Simulation summary

AcO3H3 [No. 176] by DFT (r2SCAN) -> per-atom electron population of the occupied Ac(6d) states 1.1, Ac 6d-band center vs. VBM (occupied states) -2.54 eV, per-atom electron population of the occupied Ac(5f) states 0.4, Ac 5f-band center vs. VBM (occupied states) -2.25 eV, per-atom electron population of the occupied O(2p) states 4.9, O 2p-band center vs. VBM (occupied states) -2.20 eV
intermetallic ScAg8 [No. 139] by DFT (r2SCAN) -> Sc-3d N(E_F) per eV per Sc atom 1.22, Ag-4d N(E_F) per eV per Ag atom 0.051
intermetallic NiPdCuAu [No. 119] by DFT (r2SCAN) -> magnetic moment per atom 0.25 μB per atom
Sc2Pt2Zn [P4/mbm] by DFT (r2SCAN) -> per-atom electron population of the occupied Sc(3d) states 1.9, centre of gravity of the occupied Sc 3d states with respect to the Fermi energy -2.83 eV, per-atom electron population of the occupied Pt(5d) states 9.1, centre of gravity of the occupied Pt 5d states with respect to the Fermi energy -3.78 eV, per-atom electron population of the occupied Zn(3d) states 10, centre of gravity of the occupied Zn 3d states with respect to the Fermi energy -7.36 eV